Formula; Space group; System; Method; Remark; Result
a Ga dangling bond (backed by three As) near the interface of HfO2 on GaAs(110); -; 1.0 Å into the GaAs from interface 2, the lower (110) face of GaAs against HfO2, total charge 0, reaction: Ga• + HCl → Ga-Cl + H; r²SCAN; "one path at one site in one model; the released atom ends up bonded, not free; only H's modes are counted; not checked against measurements"; "zero-point correction to the forward barrier (with hydrogen) -0.129 eV; zero-point correction to the forward barrier (with deuterium) -0.092 eV; zero-point correction to the reverse barrier (with hydrogen) -0.081 eV; zero-point correction to the reverse barrier (with deuterium) -0.057 eV; zero-point correction to the reaction energy (with hydrogen) -0.049 eV; zero-point correction to the reaction energy (with deuterium) -0.034 eV"
4H-SiC; -; nearest-neighbor C_Si–P_Si pair, 4H polytype, charge 0, spin 1/2, on the quasi-cubic site of Si and the quasi-cubic site of Si, about C1 symmetry, nucleus: Si with 4 C at 1.88 to 1.93 Å, 3.03 Å from the atom with the most spin; r2SCAN on HSE06 geometries; "this charge is never the stable one; the isotropic part lacks core polarization"; "isotropic ²⁹Si hyperfine coupling a -24.6 MHz; axial ²⁹Si hyperfine coupling b (A∥ = a + 2b) -1.76 MHz"
the reaction CO2* → CO* + O* on Al-terminated Ni2Al3(10-11); -; -; harmonic transition-state theory on optB88-vdW//rev-vdW-DF2; the same calculation in rev-vdW-DF2 missed its lab check on barriers; "log10 of the forward rate constant in s⁻¹ (200 °C) 6.2; log10 of the forward rate constant in s⁻¹ (300 °C) 7.4; log10 of the forward rate constant in s⁻¹ (400 °C) 8.3; log10 of the backward rate constant in s⁻¹ (300 °C, per site at unit coverages) -1.9; log10 of the reaction probability per collision from the gas (300 °C) 0.0"
tetragonal (P42/nmc) ZrO2 co-doped with 3.12 at.% Sr and 3.12 at.% W (cation basis); -; unstressed, disorder represented by a single Zr30SrWO64 quasirandom cell; HSE06 on r2SCAN+rVV10 geometries; the same calculation in r2SCAN+rVV10 missed its lab check; energy relative to the polar Pca21 phase 11.2 meV per formula unit
short-circuited W(110)/Hf0.5Zr0.5O2(001)/W(110) capacitor with a polar Pca2_1 film; -; 8 cation planes thick, ordered alloy, bcc W strained to fit the film, abrupt single-domain model, polarization counted from cubic fluorite, with W in place of all the outermost cations and 1 O added for each outermost cation at its top interface, polarized toward the top interface; RPBE on r2SCAN+rVV10 geometries; not checked against measurements; out-of-plane electric field in the film (negative if it opposes the polarization) -0.1 MV/cm
wurtzite AlN; -; nearest-neighbor Mg_Al–Mg_Al pair, charge -1, spin 1/2, about Cs symmetry, nucleus: Mg with 4 N at 1.99 to 2.14 Å, part of the defect, 2.14 Å from the atom with the most spin; PBEsol on HSE06 geometries; the isotropic part lacks core polarization; "isotropic ²⁵Mg hyperfine coupling a 3.63 MHz; axial ²⁵Mg hyperfine coupling b (A∥ = a + 2b) -1.32 MHz"
an extra Ti atom in hydrogenated amorphous silicon carbonitride (SiCN:H) with 21% H; -; charge 0, mean over cells; PBEsol on r2SCAN geometries; "not checked against measurements; the glass is a bond-switching model; a saddle is unconfirmed; the guest binds to a flaw of the glass in some cells; a lower path may be missing"; barrier to migrate 10 Å from its lowest site 3.73 eV
gas-phase dissociation MoCl5(py)⁻ → MoCl4(py)⁻ + Cl; -; py: pyridine; ωB97M-V//ωB97X-D3(BJ); "not checked against measurements; far from the other functionals"; dissociation energy at 0 K 2.97 eV
corundum (Al2O3); -; nearest-neighbor Si_Al–Zn_Al pair, charge +1, C1 symmetry, atom: the defect's Si, with 6 O as neighbours; r²SCAN; a nearby empty level may soften the modes too much; "single-atom (Einstein) wavenumber (stiffest axis, with all other atoms held) 554 cm-1; single-atom (Einstein) wavenumber (middle axis, with all other atoms held) 521 cm-1; single-atom (Einstein) wavenumber (softest axis, with all other atoms held) 496 cm-1"
Mg-doped BAs (F-43m, 5.7×10²⁰ cm⁻³, 1.56% of B sites substituted); -; periodic charge-neutral doping, pristine r2SCAN lattice constants, SOC not included; TASK on r2SCAN geometries; not checked against measurements; Fermi level below the valence band edge (undoped host with as many holes in jellium) 0.285 eV
regular silicon–nitrogen bond near the interface of nitrided SiO2 on silicon(110); -; 0.2 Å into the amorphous SiO2 from interface 1, total charge 0, reaction: Si-N + H2 → Si-H + H-N; r²SCAN; "one path at one site in one model; may include a change elsewhere in the stack; not checked against measurements"; "forward barrier 1.03 eV; reverse barrier 1.82 eV; reaction energy (final less initial state) -0.80 eV"
substrate-free ZrO2 film 6 cation layers thick, cut parallel to the (-111) plane of the monoclinic P21/c crystal; -; 2 H2O on each face, 2 La_Zr + 1 V_O per 44 Å² cell, dopants in the subsurface cation layer; r2SCAN+rVV10; not checked against measurements; "mean effective coordination number of La 7.05; mean bond length of La 2.406 Å; mean Bader charge of La 2.13 e; shortest distance from La to La 3.69 Å; shortest distance from La to O vacancy 3.48 Å; mean change in the bond vectors far from the dopants 0.06 Å"
the gas-phase reaction HfCl4 + B(OH)(OSiH3)2 → Hf(OB(OSiH3)2)Cl3 + HCl; -; "second reactant: a molecular model of boron's hydroxyl; surface modeled: silica"; CCSD(T)//ωB97X-D3(BJ); "not checked against measurements; the new group bends back onto the metal, which a surface may not allow"; reaction enthalpy at 298 K -8.7 kJ/mol
the aqueous cleavage of the W-O bond of WO2(OH)-OWO2OH (a cluster model of WO3) by HF2⁻; -; 1 further explicit water, etchant at 1 mol/L, a path on which the metal first binds the new group; ωB97M-V/SMD//B3LYP-D4; "this method missed its lab check; the vibrations don't confirm a saddle; includes the metal's uptake of water; the metal may hold too few waters; with so few waters the separated reactants lie too high, so the etchant seems too reactive; forms with a further bridge, which can be much lower, were left out"; electronic energy of the first transition state relative to the separated reactants (W-F forms and H transfer) -72.7 kJ/mol
ruthenium (0001) bearing a complete H adlayer in the fcc positions; -; "N atom (in a molecule with no bond to the surface; bonded to 2 C and Si) of intact adsorbed trimethyl(pyrrolidino)silane, adsorbed at an areal density of 0.99/nm²"; PBEsol ΔSCF on r2SCAN+rVV10 geometries; "its lab check passed, but had no case like this; the hole is probably overscreened in this small cell"; core-level N 1s binding energy (from the Fermi level, calibrated to one measured line) 397.69 eV
hydroxylated rutile SnO2(110) with surface densities of 4.7 terminal and 4.7 bridging OH per nm²; -; "O atom (in HO2; bonded to O, and to Sn of the surface; accepting an H bond from O) of the adsorbed product of the step OH* + H2O2 → OOH* + H2O, adsorbed at an areal density of 0.78/nm²"; r2SCAN ΔSCF on r2SCAN+rVV10 geometries; "its lab check passed, but had no case like this; the product may have lower forms"; "core-level O 1s binding energy (from the vacuum level of the adsorbate-free surface, calibrated to one measured line) 537.32 eV; core-level O 1s binding-energy shift (relative to the substrate's own line) 1.32 eV; initial-state part of the O 1s shift (relative to the substrate's own line) 0.54 eV; final-state (screening) part of the O 1s shift (relative to the substrate's own line) 0.78 eV"
hydroxylated monoclinic HfO2(-111) surface bearing 2.3 terminal OH and 2.3 bridging OH per nm²; -; "reaction O-H* + O-SiH(NMe2)2* → (O)2SiH(NMe2)* + HNMe2 (later ligand exchange; following O-H* + SiH(NMe2)3 → O-SiH(NMe2)2* + HNMe2; the grafted Si is bonded to one O of the surface), periodic cell with a 1.31 nm² cross section"; r2SCAN+rVV10; "not checked against measurements; includes a rearrangement after desorption; other bonds change too; the by-product is still bonded"; desorption energy of the gaseous product -0.16 eV
vacancy-compensated Y-doped Pca2₁ HfO2 (Y on 12.5% of cation sites, vacancies on 3.12% of O sites) with the dopants filling adjacent cation planes normal to b in turn; -; zero stress, Hf28Y4O62 supercell, homogeneous switching with the polar and spacer layers exchanging roles; HSE06 on r2SCAN+rVV10 geometries; not checked against measurements; switching barrier 56.0 meV per formula unit
dissociation of Co(CO)4* into Co(CO)3* and CO* on the Si-terminated CoSi2(111) slab precovered by N(CH3)2 at 2.7 per nm²; -; simulation cell of 1.12 nm² in the surface plane; rev-vdW-DF2; -; "Co-C distance in the transition state (breaking bond) 2.20 Å; magnitude of the transition state's imaginary frequency (rigid slab) 43 cm-1; net Bader charge on the adsorbate in the transition state -1.06 e; zero-point correction to the forward barrier -0.02 eV"
Al; Fm-3m, cubic; Co dissolved; r²SCAN; this method missed its lab check on differences between solutes; equilibrium activation energy of diffusion by vacancies, from its most stable site 2.07 eV
adsorbate-free Ir(111); -; band of the Ir-O stretch of O bonded to Ir and Ru (2 modes per cell) at the reacting site after the step RuO4 → RuO3* + O*, lateral cell size 1.0 nm²; r2SCAN+rVV10; "not checked against measurements; the product may have lower forms"; infrared intensity (per cell, field normal to the surface) 3.7 km/mol
a-InZnO (In:Zn = 1:2); -; "Zn atom (bonded to 3 O; to 4 O without the defect; 1.66 Å from the defect) at an O vacancy with one H 2.6 Å away (charge -1; as H on metal; the missing O was bonded to 2 In and 1 Zn; the metals nearest to the vacant site are Zn at 1.7 Å, In at 1.7 Å, In at 1.9 Å, In at 3.2 Å and Zn at 3.7 Å)"; r²SCAN; "such values missed their lab check; a learned potential made the glass; metals trap two of the electrons, and in HSE06 such forms are almost never as stable as charge +1"; "quadrupole coupling C_Q of ⁶⁷Zn -9.5 MHz; field-gradient asymmetry η 0.81"
ZnF2(110) + 1 ZnF2 unit; -; ligand transfer F* + Hhfac → hfac* + HF, which hands hfac to the added Zn atom (originally bonded to 5 F), lateral cell area of 1.65 nm²; HSE06-D3(BJ)//r2SCAN+rVV10; r2SCAN+rVV10 missed its lab check on barriers; "activation barrier (from the adsorbed state) 0.56 eV; transition-state energy (relative to the separated reactants) -0.69 eV; reverse barrier (from the adsorbed products) 0.46 eV"
a-InGaO (In:Ga = 1:2); -; "O atom (neighbours Ga at 1.90 Å (which has 5 O), In at 2.12 Å (5 O), In at 2.14 Å (5 O); 2.47 Å from the defect) at interstitial H (charge -1; as H on metal; nearest metals Ga at 1.6 Å, In at 2.1 Å, Ga at 2.8 Å, Ga at 2.8 Å and Ga at 2.8 Å)"; r²SCAN; "such values missed their lab check; a learned potential made the glass; usually not the lowest form at this charge"; "quadrupole coupling C_Q of ¹⁷O 3.17 MHz; field-gradient asymmetry η 0.20"
rutile MgF2; P42/mnm; interstitial Pt, with the pure elements as reservoirs; rev-vdW-DF2 with HSE06 band edges; "a lower state may be missing; not checked against measurements"; "formation energy with Fermi level in mid gap 7.35 eV; most stable charge with Fermi level in mid gap 1 e"
formation of Ta(SiClF2)(CH3)3Cl from Ta(CH3)3Cl2 and SiF2 via gas-phase insertion; -; -; ωB97X-D3(BJ); -; "Hirshfeld charge on the Ta in the product 0.59 e; Hirshfeld charge on the Si in the product 0.34 e"
the reaction SiH3CH3* → SiH2CH3* + H* on Si-terminated C54-TiSi2(111) precovered with 15.4 F per nm²; -; 1.36 nm² cell; harmonic transition-state theory on r2SCAN+rVV10//rev-vdW-DF2; "the same calculation in rev-vdW-DF2 missed its lab check on clean surfaces' barriers; the layer has a lower arrangement that the search missed; the surface itself rearranges; counts from the reactant's rearranged layer; the top may be too high, as its layer is in a higher form than the reactant's; may include a further rebuilding of the surface"; log10 of the reaction probability per collision from the gas (300 °C, if the layer doesn't block it) -20.7
the reaction HfCpCl3* + SiCl3* → HfCpCl2* + SiCl4* on Si-terminated HfSi(210) (axes b < c < a); -; -; rev-vdW-DF2; -; "Hf-Cl distance in the transition state (breaking bond) 3.40 Å; Cl-Si distance in the transition state (forming bond) 3.03 Å; magnitude of the transition state's imaginary frequency (rigid slab) 53 cm-1; net Bader charge on the adsorbate in the transition state -1.14 e; zero-point correction to the forward barrier -0.01 eV"
the gas-phase addition VOCl3 + HI → V(OH)Cl3I; -; -; PBE0-D3(BJ)//ωB97X-D3(BJ); not checked against measurements; activation enthalpy at 298 K (from separated reactants, singlet path) 82.4 kJ/mol
trimethylgallium adsorbed on clean IrO2(110); -; 0.83 intact molecules per nm²; rev-vdW-DF2; "distant slab atoms move, so it may depend on the cell's size; the thin slab distorts; at best metastable, as a reacted form is lower in r2SCAN+rVV10"; shortest bond from adsorbate H to surface Ir 1.97 Å
gas-phase ligand exchange between B(CH3)3 and SiCl(CH3)3 to form BCl(CH3)2 and Si(CH3)4; -; -; transition-state theory with Eckart tunneling on ωB97M-V//ωB97X-D3(BJ); not checked against measurements; "log10 of the rate constant in cm³ molecule⁻¹ s⁻¹ (100 °C, high-pressure limit) -41.5; log10 of the rate constant in cm³ molecule⁻¹ s⁻¹ (200 °C, high-pressure limit) -36.0; log10 of the rate constant in cm³ molecule⁻¹ s⁻¹ (300 °C, high-pressure limit) -32.4; log10 of the rate constant in cm³ molecule⁻¹ s⁻¹ (400 °C, high-pressure limit) -29.8"
clean W(110) surface after addition of 10.6 H/nm²; -; recoil ejection of WH from the surface, WH with its shared ligands kicked outward normal to the surface, its W bonded to 10 surface W and 2 surface H atoms, its H atoms making 2 bonds to surface W, W 1.06 Å under the uppermost atom, 0.85 nm², 0 K, one run at 11.46 eV recoil; r2SCAN molecular dynamics; -; "gain in potential energy (at 16.19 fs) 1.40 eV; gain in potential energy (at 31.59 fs) 3.09 eV; gain in potential energy (at 50.38 fs) 4.81 eV; gain in potential energy (at 70.54 fs) 6.57 eV; gain in potential energy (at 96.57 fs) 8.09 eV; gain in potential energy (at 129.9 fs) 9.32 eV"